Simulation summary

* ordered AlP0.5As0.5 (R3m, rhombohedral), ε_biax = +1% in the (0001) plane, all other strains zero: SevenNet-l3i5 (machine-learned potential) E(ε) − E(0) 2.507 meV per atom, mean in-plane stress (negative in compression) 1.801 GPa
* As2AuMnSr (I-4m2, tetragonal), +3.6% shear, axes [001] and [100]: MACE-MPA-0 (machine-learned potential) E(ε) − E(0) 1.021 meV per atom, shear stress 0.416 GPa
* gallium phosphide (R-3m, rhombohedral), +2.4% (0001) biaxial strain: PBE E(ε) − E(0) 11.91 meV per atom, mean in-plane stress (negative in compression) 3.598 GPa
* C3Hf2NZr2 (R3m, rhombohedral), +2% strain applied along the [0001] axis: MACE-MPA-0 (machine-learned potential) E(ε) − E(0) 6.794 meV per atom, σ_uniaxial (tensile > 0) 8.522 GPa
* anatase-type SnO2 (I41/amd), +3% uniaxial strain along [001], other dimensions held: PBE+D3 E(ε) − E(0) 6.920 meV per atom, σ_uniaxial (tensile > 0) 5.485 GPa
* NbO5Ta (P21/m, monoclinic), -1.2% strain applied along the [010] axis: PBEsol E(ε) − E(0) 1.620 meV per atom, σ_uniaxial (tensile > 0) -2.903 GPa
* GeSi5N8 (Pm), +1.2% biaxial strain in the (010) plane: PBEsol (remark: doubtful) E(ε) − E(0) 4.554 meV per atom
* AlAs5In6Sb2 (Cm, monoclinic), +1% strain applied along the [010] axis: PBEsol E(ε) − E(0) 0.616 meV per atom, σ_uniaxial (tensile > 0) 0.684 GPa
* zinc-blende SiGe (F-43m), +2.25% shear strain between [110] and [001]: r²SCAN E(ε) − E(0) 2.564 meV per atom, shear stress 1.706 GPa
* alpha-molybdenum monoboride, +3% uniaxial deformation along [100], cell otherwise fixed: PET-MAD-S 1.6 (machine-learned potential) E(ε) − E(0) 12.52 meV per atom, σ_uniaxial (tensile > 0) 12.68 GPa
* MnFe7B4 (Cmm2), +2.4% biaxial strain in the (001) plane: MACE-MPA-0 (machine-learned potential) E(ε) − E(0) 14.20 meV per atom, mean in-plane stress (negative in compression) 10.07 GPa
* ordered Sc0.5Al0.25In0.25N (Pmm2, orthorhombic), -2.4% (001) biaxial strain: SevenNet-l3i5 (machine-learned potential) E(ε) − E(0) 16.41 meV per atom, mean in-plane stress (negative in compression) -9.972 GPa
* In3AsSb2 (I4/mmm), -3% biaxial strain in the (001) plane: SevenNet-0 (machine-learned potential) E(ε) − E(0) 17.14 meV per atom, mean in-plane stress (negative in compression) -3.083 GPa
* MnO2Zn (P3m1, trigonal), +1.6% uniaxial deformation along [1-100], cell otherwise fixed: MACE-MPA-0 (machine-learned potential) (remark: not the ground state) E(ε) − E(0) 1.581 meV per atom, σ_uniaxial (tensile > 0) 2.361 GPa
* CCrNTi (Cm, monoclinic), +3% (001) biaxial strain: MACE-MPA-0 (machine-learned potential) E(ε) − E(0) 18.83 meV per atom, mean in-plane stress (negative in compression) 11.43 GPa
* Al3AsP2 (P3m1, trigonal), +2.25% (10-10) biaxial strain: PBEsol E(ε) − E(0) 10.26 meV per atom, mean in-plane stress (negative in compression) 3.413 GPa
* ordered AlSb0.25As0.75 (P-43m, cubic), -0.75% (001) biaxial strain: GFN1-xTB (tight binding) E(ε) − E(0) 0.582 meV per atom, mean in-plane stress (negative in compression) -0.571 GPa
* GaAl2InO6 (Cm), +2% biaxial strain in the (001) plane: MACE-MPA-0 (machine-learned potential) E(ε) − E(0) 6.337 meV per atom, mean in-plane stress (negative in compression) 4.692 GPa
* CN3V4 (P3m1, trigonal), -2.25% strain applied along the [11-20] axis: MACE-MPA-0 (machine-learned potential) (remark: doubtful: it relaxed to a cell whose proportions differ from the given one's by over 8%) E(ε) − E(0) 1.043 meV per atom, σ_uniaxial (tensile > 0) -1.462 GPa
* Ag3Al2Cu3 (R-3m, rhombohedral), -3.6% (0001) biaxial strain: PBEsol E(ε) − E(0) 31.38 meV per atom, mean in-plane stress (negative in compression) -10.24 GPa
* MoSeTe (P-6m2), -4.5% biaxial strain in the (0001) plane: rVV10 E(ε) − E(0) 54.22 meV per atom, mean in-plane stress (negative in compression) -8.757 GPa
* L10 FeNi, -2% (001) biaxial strain: EAM (force field) E(ε) − E(0) 5.292 meV per atom, mean in-plane stress (negative in compression) -4.423 GPa
* ZnTe (F-43m), -3% uniaxial strain along [110]: Stillinger-Weber (force field) E(ε) − E(0) 4.530 meV per atom, σ_uniaxial (tensile > 0) -1.795 GPa
* ordered TiS1.5Se0.5, nanosheet, uniaxially strained by +2% along a shortest lattice vector: PBE E(ε) − E(0) 2.878 meV per atom, σ2D (uniaxial, tensile positive) 1.388 N/m
* SnSiGe2 (R3m), +3% biaxial strain in the (0001) plane, other dimensions held: GFN1-xTB (tight binding) E(ε) − E(0) 19.28 meV per atom, mean in-plane stress (negative in compression) 3.671 GPa
* alpha-Si3N4 (P31c), +1% biaxial strain in the (0001) plane: PET-OMat-S (machine-learned potential) E(ε) − E(0) 2.920 meV per atom, mean in-plane stress (negative in compression) 4.452 GPa
* LiMg2Pt (Fm-3m, cubic), +0.5% (001) biaxial strain: PET-OMAD-S (machine-learned potential) E(ε) − E(0) 0.200 meV per atom, mean in-plane stress (negative in compression) 0.402 GPa
* ordered In0.8Ga0.2P0.6As0.4 (R3m, rhombohedral), +1.2% (0001) biaxial strain: PBEsol E(ε) − E(0) 2.700 meV per atom, mean in-plane stress (negative in compression) 1.463 GPa
* Ta2NbVO10 (Pm), +1% uniaxial strain along [100]: MACE-MPA-0 (machine-learned potential) E(ε) − E(0) 0.655 meV per atom, σ_uniaxial (tensile > 0) 1.434 GPa
* ordered Cd0.5Zn0.5F2 (Cmmm, orthorhombic), -3% strain applied along the [100] axis: AM05 E(ε) − E(0) 4.242 meV per atom, σ_uniaxial (tensile > 0) -3.393 GPa
* CdSeO3 (Pnma), +1.12% shear strain between [010] and [100]: PBEsol E(ε) − E(0) 0.111 meV per atom, shear stress 0.214 GPa
* Ge2Y2Te5 (P-3m1), -3% biaxial strain in the (0001) plane: rev-vdW-DF2 E(ε) − E(0) 14.16 meV per atom, mean in-plane stress (negative in compression) -2.559 GPa